formula, symmetry, system, method, remark, result
RhSi, Pnma, "Mo migration by the vacancy mechanism, on Rh's site, paired with a vacancy of Rh, axes b < a < c", DFT-r2SCAN, -, Bader charge on Mo in the most stable configuration 0.37 e; Mo magnetic moment in the lowest-energy configuration 0.67 Bohr magnetons; ΔV_rel (ground state) -0.3 Å3; shortest Mo-Si distance in the lowest-energy state 2.43 Å; shortest Mo-Rh distance in the lowest-energy state 2.82 Å
amorphous ternary oxide containing indium and gallium in a mole ratio of 1 to 5, -, "O atom (bonded to 3 Ga; 3.32 Å from the defect) at interstitial H (charge +1; as a hydroxyl; nearest metals Ga at 2.4 Å, Ga at 2.5 Å, Ga at 2.6 Å, In at 2.8 Å and Ga at 2.8 Å)", DFT-r2SCAN, such values missed their lab check; a learned potential made the glass, ¹⁷O QCC (C_Q) 5.78 MHz; η_Q 0.14
bixbyite In2O3, Ia-3, "Mg on In's site next to Mg on In's site, in its lowest form at each charge", DFT-r2SCAN, not checked against measurements, "algebraically smallest eigenvalue of P_ij, the elastic dipole tensor, in the 0 charge state (positive if the crystal expands) -12.5 eV; second-largest principal component of the elastic dipole tensor for charge state 0 (positive if the defect expands the lattice) -8.1 eV; largest principal value of the elastic dipole tensor in charge state 0 (positive for lattice expansion) -4.2 eV"
rhombohedral BaTiO3, -, substitutional vanadium on the Ti site, DD-RSH-CAM, the carriers may be the host's own; a charge may not be stable; a further charge may be stable; this method missed its lab check, lower end of the stable charge-state range -3 e
antipolar Pbca ZrO2 (201) slab in vacuum (8 cation layers), -, "Miller indices referred to a 10.1 × 5.3 × 5.1 Å cell, 6 H2O adsorbed per 75 Å² surface cell on each side", one-shot HSE06 on r²SCAN+rVV10 orbitals and geometries, not checked against measurements, "energy above the monoclinic bulk (space group P21/c), with H2O referenced to the free molecule at 0 K 38.6 meV per cation; relative energy of the parent bulk polymorph, referenced to bulk monoclinic P21/c 54.5 meV per cation"
Re_2 cluster on low-cristobalite SiO2(101) with 4.9 single silanol groups per square nanometre, -, lowest-energy 3D or upright configuration, r²SCAN+rVV10, -, "shortest intracluster Re–Re distance 2.07 Å; distance to the nearest surface O atom 2.14 Å; net Bader charge of the cluster 0.12 e; Hirshfeld-partitioned net spin moment on the supported cluster 1.9 Bohr magnetons; adhesion energy of the cluster to the support, without cluster relaxation energy (positive = attractive) 1.28 eV"
"a-SiOCN (11 at.% H, Si40O40N18C10H14 supercell)", -, "reaction Si-N + CH3OH → Si-OCH3 + H-N of one molecule with one Si-N bond, single site selected for low E_TS, d(Si–N) = 1.74 Å, attacked Si bonded to 1 O + 3 N, leaving N to 3 Si, ∠Si–N–Si = 110° and 115° from this bond", PBE0-D3(BJ) on r²SCAN+rVV10 geometries, the glass is a bond-switching model, "theoretical band gap E_g at Γ of the pristine host (no molecule present) 6.04 eV; theoretical Γ-point electronic gap of the cell in the initial state (molecule in place, not yet reacted) 6.05 eV"
"zinc-blende-type ZnO alloyed with Al, with cation-site fractions of 12.5% Al and 6.25% compensating vacancies", -, "relaxed lattice parameters and positions (zero stress), one Zn39Al6O48 SQS, no configurational averaging", HSE06 on r²SCAN+rVV10 geometries, not checked against measurements, "VBO vs. wurtzite phase, anion-site alignment 0.08 eV; lowest unoccupied level relative to that of the wurtzite phase, aligned at the anions -0.15 eV"
cubic IrAl, "Pm-3m, #221", substitutional vanadium on the Ir site, RPBE on r²SCAN geometries, not checked against measurements, solution energy of V relative to bulk V and bulk Ir 1.17 eV
beta-Ga2O3, -, "complex of substitutional C on the O site and substitutional Li on the Ga site, q = +1, S = 1/2, Ga site (6 O neighbors, d_avg = 2.00 Å) and O site (4 Ga neighbors, d_avg = 2.01 Å), near-Cs symmetry", DFT-HSE06, this charge is never the stable one, integrated spin density summed over all C sites 0.60 electrons; integrated spin density summed over all Ga sites 0.09 electrons; integrated spin density summed over all Li sites 0.05 electrons; integrated spin density summed over all O sites 0.26 electrons
"clean Ge(111)-2x2, adatom model", -, "reaction GeCl4(g) → GeCl3* + Cl* (dissociative adsorption; GeCl3 goes to the Ge rest atom and Cl to the Ge adatom) at an adatom and the nearest rest atom (bare Ge and bare Ge), surface cell area 1.66 nm²", r²SCAN+rVV10, -, ZPE shift of the initial-state adsorption energy (before reaction) 0.00 eV; difference in zero-point energy between the product and the separated reactants (product minus reactants) 0.02 eV
amorphous La2O3, -, "reaction La-O + H2 → La-H + H-O of one molecule with one La-O bond, at one 2.41 Å bond picked as typical, with the attacked La bonded to 7 O, and the leaving O to 3 La at angles of 104° and 122° to the bond", PBE0-D3(BJ) on r²SCAN+rVV10 geometries, a learned potential made the glass; the attacked bond doesn't fully break; the product is barely a minimum, theoretical Γ-point band gap of the cell at the transition state 5.34 eV; theoretical zone-center band gap of the reacted supercell 5.22 eV
transition state of the gas-phase oxidative addition Rh(C2H4)2(acac) + HI → RhH(C2H4)2(acac)I, -, singlet path; acac: acetylacetonate, ωB97X-D3(BJ), -, magnitude of the imaginary vibrational frequency 153 cm-1; total Hirshfeld charge of the reactant 1 fragment 0.17 e
o-HfO2, "Pca21, #29", "complex of substitutional Si on the Hf site and substitutional Si on the Hf site, charge -2, C1 symmetry, local vibrational mode: the 2nd highest of 7", PBEsol at r²SCAN's lattice, "its lab check passed, but had no case like this", harmonic wavenumber ν̃ 893 cm-1
trigonal Ni2Al3, "P-3m1, #164", "freestanding NW (wire axis ∥ [0001], D = 1.19 nm), 40 atoms/cell, cell formula Al24Ni16", DFT-r2SCAN, -, N_broken/N_bulk for bonds no longer than 2.91 Å in the ideal cut 20 %; fraction of undercoordinated atoms in the ideal bulk-cut structure 60 %
amorphous ternary oxide containing indium and zinc in a mole ratio of 1 to 5, -, "O atom (bonded to 3 Zn; 2.91 Å from the defect) at interstitial H (charge -1; as H on metal; nearest metals Zn at 1.7 Å, Zn at 1.7 Å, Zn at 2.1 Å, Zn at 2.6 Å and In at 3.1 Å)", DFT-r2SCAN, "not checked against measurements; a learned potential made the glass; usually not the lowest form at this charge; without the cell's charged background, about 0.2 eV higher per unit of positive charge; with the core hole its sign may differ", initial-state O 1s binding energy relative to the average for oxygen in the defect-free film -0.34 eV; initial-state oxygen 1s core-electron binding energy minus that of the same atom without the defect 0.15 eV
AlN, -, "complex of substitutional B on the Al site and substitutional Ge on the Al site, charge -1, atom: N with 1 B at 1.39 Å and 2 Al at 1.84 to 1.85 Å, 1.4 Å from the defect", PBEsol ΔSCF on r²SCAN geometries, such values missed their lab check, ΔBE(N 1s) vs. defect-free bulk -1.49 eV
singly coordinated O bonded to one Hf near the a-HfO2/monolayer WS2 interface, -, "1.4 Å into the amorphous HfO2 from interface 1, total charge 0, reaction: O-H → bare O + H on a nearby anion", HISS, "one path at one site in one model; the atom ends bonded to another, not bare; the end is hardly a minimum; not checked against measurements", reverse activation energy 0.03 eV; reaction energy 0.81 eV
gaseous GeMe2(tBu), -, name: (tert-butyl)dimethylgermanium, G0W0@ωB97X-D3(BJ)//ωB97X-D3(BJ), not checked against measurements, "binding energy of the occupied level numbered 1 from the HOMO, degenerate sets counted once 7.3 eV; binding energy of the occupied level numbered 2 from the HOMO, degenerate sets counted once 9.3 eV; binding energy of the occupied level numbered 3 from the HOMO, degenerate sets counted once 9.6 eV; binding energy of the occupied level numbered 4 from the HOMO, degenerate sets counted once 10.4 eV; binding energy of the occupied level numbered 5 from the HOMO, degenerate sets counted once 10.6 eV; binding energy of the occupied level numbered 6 from the HOMO, degenerate sets counted once 11.8 eV"
β-Si3N4(10-10) with 4.5 NH2 and 4.5 NH per nm², -, "band of the wag of NH2 bonded to Si (mixed with the motion of the slab's own bonds; 6 modes per cell), 1.3 nm² cell", rev-vdW-DF2, "such values missed their lab check in r2SCAN+rVV10; less sure, as it couples to atoms that were held", intensity-weighted mean harmonic frequency 696 cm-1
MgZn3Se4, P-43m, "C on Zn's site, an ordered alloy", r²SCAN with HSE06 band edges, the host's gap may be too narrow, (2+/1+) double donor level above the valence band 0.82 eV; (2+/1+) double donor level below the conduction band 1.82 eV; (1+/0) donor level above the valence band 1.38 eV; (1+/0) donor level below the conduction band 1.26 eV; (0/1-) acceptor level above the valence band 1.88 eV; (0/1-) acceptor level below the conduction band 0.76 eV
GaAs, -, "complex of substitutional Mg on the Ga site and substitutional O on the As site, charge 0, Cs symmetry, local vibrational mode: the 3rd highest of 4, shared by the defect's Mg and O", PBEsol at r²SCAN's lattice, -, vibrational wavenumber in the harmonic approximation using a cell with 64 sites and a single k point 321 cm-1
amorphous In-Ga-Zn-O (In:Ga:Zn = 3:2:1), -, "In atom (bonded to 5 O; 3.32 Å from the defect) at interstitial H (charge -1; as H on metal; nearest metals Zn at 1.7 Å, Zn at 1.8 Å, Ga at 3.1 Å, Zn at 3.1 Å and Ga at 3.2 Å)", DFT-r2SCAN, "such values missed their lab check, which had only other elements; a learned potential made the glass; usually not the lowest form at this charge", nuclear quadrupole interaction constant C_Q(¹¹⁵In) 170 MHz; η_Q 0.86
C6H6 adsorbate on the Si/Ti-terminated Ti5Si3(0001) facet, -, -, rev-vdW-DF2, the program warned about an electronic state, change in zero-point vibrational energy (ZPVE) upon adsorption -0.06 eV; ΔΦ_ads at an area of 1.44 nm² per adsorbate -0.39 eV; highest harmonic wavenumber of the adsorbate 3086 cm-1
4H-SiC, P63mc, "B on Si's site next to Sc on Si's site, 4H polytype, charge -1, Cs symmetry, local vibrational mode: the 3rd highest of 4, in a phonon gap", DFT-r2SCAN, "its lab check passed, but had no case like this", harmonic wavenumber ν̃ 695 cm-1; harmonic wavenumber ν̃ after ¹¹B → ¹⁰B isotope substitution of the defect boron atom 702 cm-1
In on Mo's site in amorphous MoN, -, mean over sites, DFT-r2SCAN, not checked against measurements; a learned potential made the glass; only 2 sites gave a value; sites were chosen for an easy hop of the host's atom, "vacancy binding energy, E_b, with a neighbouring Mo vacancy (positive if attractive) 1.18 eV"
"bare tetragonal SrTiO3(001), SrO-ended", -, "ordered monolayer of the alcohol C10H5F17O (R-OH → RO* + H*, R = 1H,1H,2H,2H-perfluorodecyl, H* on a surface anion), 3.3 molecules per nm², 1 per cell", rev-vdW-DF2, this kind of calculation missed its lab check, "z_max(molecules) − z_max(uncoated surface), excluding H atoms 12.8 Å"
W diffusion along the coincidence interface of Ru(0001) with Si-terminated 3C-SiC(111), -, "lattices matched 4:3 by surface cells, in-plane rotation 30°, SiC lattice strained to fit by 1.4% and 1.4%", DFT-PBEsol, the same calculation in r2SCAN missed its lab check; an idealized interface, "activation enthalpy of diffusion in the [2-1-10] direction, including any defect formation enthalpy 4.59 eV; activation enthalpy of diffusion in the [01-10] direction, including any defect formation enthalpy 4.59 eV; activation energy difference relative to bulk diffusion, along the easiest direction -0.97 eV; Q_gb,min − Q_bulk + E_seg -1.35 eV"
Ti3AlC(001)/m-HfO2(001)/Ti3AlC(001) stack, -, "Hf atom (bonded to 4 O at 1.98 to 2.47 Å, 1 Al at 2.97 Å and 1 Ti at 3.19 Å; 3.4 Å from the defect's centre; 2.6 Å into the monoclinic HfO2(001) from the electrode's outer plane) at F on O's site (2.7 Å into the monoclinic HfO2(001) from the electrode's outer plane) in a stack", r²SCAN ΔSCF, "atoms' shifts narrowly missed their lab check; one small model of the interface; atoms move off their sites; the stack's own moments are left out; a final state screened by an electron from the metal, up to 1 eV under the poorly screened one; the oxide's binding energies are probably too high", "ΔBE (Hf 4f, Fermi-referenced solid minus vacuum-referenced HfF4 gas) -9.21 eV"
reactant complex of the gas-phase protolysis Ti(N(CH3)2)4 + H2O2 → Ti(N(CH3)2)3(OOH) + HN(CH3)2, -, singlet state, ωB97X-D3(BJ), -, "S − ΣS(free reactants) at 298 K, 1 bar -164.0 J/(mol K); total Hirshfeld charge of the reactant 1 fragment 0.12 e"
p(2×2) asymmetric-dimer phase of clean Si0.5Ge0.5(100), -, "surface Si atom (bonded to 3 Ge, and to Cl of the adsorbate; 0.5 Å below the adsorbate-free surface's top heavy atom) beside reacted BCl3 (split into BCl2 (on Ge) and Cl (on Si)), at a coverage of 0.82/nm²", r²SCAN on r²SCAN+rVV10 geometries, one random arrangement of the alloy; other products may be lower, "ground-state Bader charge of Si 0.91 e; final-state Bader charge of Si, including the core-hole charge 0.11 e"
amorphous In-Ga-Zn oxide (In:Ga:Zn = 2:1:2), -, "O atom (neighbours Zn at 1.86 Å (which has 4 O), Zn at 1.95 Å (4 O), In at 2.02 Å (5 O); 2.81 Å from the defect) at an O vacancy holding one H (charge -1; as H on metal; the missing O was bonded to 1 Ga and 3 Zn; nearest metals Zn at 1.7 Å, Ga at 2.1 Å, Zn at 2.5 Å, Zn at 2.8 Å and In at 2.8 Å)", DFT-r2SCAN, "not checked against measurements; a learned potential made the glass; it may ionize in a larger cell; metals trap two of the electrons, and in HSE06 such forms are almost never as stable as charge +1; without the cell's charged background, about 0.2 eV higher per unit of positive charge; with the core hole its sign may differ", initial-state O 1s binding energy relative to the average for oxygen in the defect-free film -0.28 eV; initial-state oxygen 1s core-electron binding energy minus that of the same atom without the defect -0.60 eV